First-principles data

At the r2SCAN+rVV10//rev-vdW-DF2 level, the ALD surface step H2* + Br* → HBr* + H* on Mo(321) with 7.2 nm⁻² of preadsorbed Br (1.11 nm² surface supercell) (remark: not checked against measurements) shows a ΔE_rxn (species adsorbed separately) of 0.86 eV.
At the r2SCAN on r2SCAN+rVV10 geometries level, the reaction P-O + CH3OH → P-OCH3 + H-O of one molecule with one P-O bond in phosphorus-doped oxide (PSG) with 1 P per 8 Si (Si32P4O74 cell) (3-bond average, typical sites) (remark: the same calculation in r2SCAN+rVV10 missed its lab check on reaction energies; the glass is a bond-switching model; at some sites the search may have missed a lower form) shows a reaction energy ΔE referenced to the isolated molecule and the bare glass, negative if favorable of 0.71 eV.
At the r2SCAN+rVV10 level, the reaction H2O → OH* + H* (dissociative adsorption) on (0001)-oriented SiO2 in the α-quartz phase with an uncovered, siloxane-bridged surface (1.44 nm² surface cell) (remark: not checked against measurements) shows a reaction energy from infinitely separated reactants to the product, best site found of -0.70 eV.
According to r2SCAN+rVV10, the etch step *TaO + *Cl → TaOCl(g) (the Ta is an adatom, and takes Cl from the terrace) on Ta(110) whose terrace holds 0.8 Cl atoms per nm² (surface unit cell of 1.23 nm²) (remark: not checked against measurements) has a ΔE_rxn (to adsorbed products) of 0.04 eV.
At the r2SCAN on r2SCAN+rVV10 geometries level, the reaction La-O + H2S → La-SH + H-O of one molecule with one La-O bond in La2Si2O7 glass (one representative site: d(La–O) = 2.51 Å, attacked La neighbors 8 O, leaving O neighbors 1 Si + 3 La, ∠La–O–X = 103°, 106°, 118° from this bond) (remark: the same calculation in r2SCAN+rVV10 missed its lab check on reaction energies; a learned potential made the glass; other bonds change too; the search is unsure in glasses with a metal; the molecule splits at another bond first; the attacked bond doesn't fully break; counted from a lower form of the glass) shows a reaction energy ΔE referenced to the isolated molecule and the bare glass, negative if favorable of 1.13 eV.
At the rev-vdW-DF2//r2SCAN+rVV10 level, the reaction O-GaEt2* + OH → O-GaEt(OH)* + Et (ligand's substitution by a radical; following O-H* + GaEt3 → O-GaEt2* + C2H6; the grafted Ga is bonded to one O and one OH of the surface) on hydroxylated β-Ga2O3(010) with 5.8 terminal and 5.8 bridging OH/nm² (surface cell area 1.37 nm²) (remark: not checked against measurements) shows a reaction energy from separated reactants to separated products of -1.99 eV, a reaction energy from separated reactants to separated products, best site found of -2.47 eV, an energy of reaction from isolated reactants to adsorbed products, before any product desorbs of -2.33 eV and a product desorption energy of 0.34 eV.
At the RPBE//rev-vdW-DF2 level, the reaction AlH3Cl* + NiCl* → AlH2Cl* + NiHCl* on Al-terminated Ni2Al3(10-11) (remark: this method puts whole depositions too far uphill) shows a ΔE_rxn (species adsorbed separately) of 0.08 eV.
At the RPBE//rev-vdW-DF2 level, the reaction Si(CH3)3(OCH(CH2N(CH3)2)(CH3))* → dmap* + Si(CH3)3* on Cu(111) (dmap: 1-dimethylamino-2-propoxide) (remark: not checked against measurements) shows a ΔE_rxn (species adsorbed separately) of 0.99 eV.
At the r2SCAN+rVV10 level, the reaction (O)2Zr(NEtMe)2* + H2O → (O)2Zr(NEtMe)(OH)* + HNEtMe (co-reactant's ligand exchange; following O-H* + Zr(NEtMe)4 → O-Zr(NEtMe)3* + HNEtMe and then O-H* + O-Zr(NEtMe)3* → (O)2Zr(NEtMe)2* + HNEtMe; the grafted Zr is bonded to four O of the surface) on hydroxylated m-ZrO2(-111) (4.5 bridging OH nm⁻²) (surface cell area 1.33 nm²) (remark: not checked against measurements; the reference surface relaxed to a lower form) shows a reaction energy from separated reactants to separated products, best site found of -0.62 eV.
At the r2SCAN on r2SCAN+rVV10 geometries level, the reaction Zn-O + H2 → Zn-H + H-O of one molecule with one Zn-O bond in ZnSnO3 glass (attack on Zn with 4 O ligands, at one bond of length 2.07 Å selected for a low TS, leaving O attached to 3 Zn and 1 Sn at 97°, 111° and 125° relative to the bond) (remark: the same calculation in r2SCAN+rVV10 missed its lab check on reaction energies; a learned potential made the glass; the search is unsure in glasses with a metal; reducing the cations instead may be far more favourable; includes a lasting rearrangement of the glass) shows a reaction energy ΔE referenced to the isolated molecule and the bare glass, negative if favorable of 0.68 eV.
According to HSE06-D3(BJ)//r2SCAN+rVV10, the reaction O-Ga(NMe2)2* + H2O → O-Ga(NMe2)(OH)* + HNMe2 (co-reactant's ligand exchange; following O-H* + Ga(NMe2)3 → O-Ga(NMe2)2* + HNMe2; the grafted Ga is bonded to one O and one OH of the surface) on hydroxylated rutile SnO2(110) with 4.7 terminal and 4.7 bridging OH groups per nm² (surface cell area 1.29 nm²) (remark: not checked against measurements; other bonds change too; sensitive to the slab's thickness; the reference surface relaxed to a lower form; the starting surface has a lower form; the surface rearranged as it relaxed) has a reaction energy from separated reactants to separated products of 1.23 eV, a reaction energy from separated reactants to separated products, best site found of -0.18 eV and an energy of reaction from isolated reactants to adsorbed products, before any product desorbs of -0.73 eV.
At the HSE06-D3(BJ)//r2SCAN+rVV10 level, the reaction WF6 → WF5* + F* (dissociative adsorption) on bare a-InGaZnO4 (1.16 nm² surface cell) (remark: not checked against measurements; a surface atom is also pulled from its site; one patch of a glass that a learned potential made) shows a reaction energy from infinitely separated reactants to the product, best site found of -2.80 eV.
At the optB88-vdW//rev-vdW-DF2 level, the reaction Al(C2H5)3I* → Al(C2H5)2I* + C2H5* on Al/Cu-terminated θ-CuAl2(101) (remark: this method puts whole depositions too far uphill; a bond is so stretched that an adsorbate may be little more than its pieces) shows a ΔE_rxn (species adsorbed separately) of -0.74 eV.
At the PBE0-D3(BJ) on r2SCAN+rVV10 geometries level, the reaction Ge-S + NH3 → Ge-NH2 + H-S of one molecule with one Ge-S bond in GeS2 glass (for one 2.42 Å Ge–S bond selected for low product energy, attacked Ge coordinated by 2 S, leaving S by 2 Ge, Ge–S–Ge angle 89°) (remark: the same calculation in r2SCAN+rVV10 missed its lab check on reaction energies; a learned potential made the glass; other bonds change too; includes a lasting rearrangement of the glass; the search may have missed a lower form) shows a reaction energy ΔE referenced to the isolated molecule and the bare glass, negative if favorable of -0.03 eV.
At the r2SCAN+rVV10//rev-vdW-DF2 level, the reaction CH3CH2OH* → CH3CHOH* + H* on Ru(0001) precovered with 5.9 Cl per nm² (1.02 nm² cell) (remark: not checked against measurements) shows a ΔE_rxn (species adsorbed separately) of 0.28 eV.
According to optB88-vdW//rev-vdW-DF2, SiF2N(CH3)2* dissociation to SiFN(CH3)2* and F* on Mo/Si-terminated t-MoSi2(110) (remark: not checked against measurements) has a ΔE_rxn (species adsorbed separately) of 0.66 eV.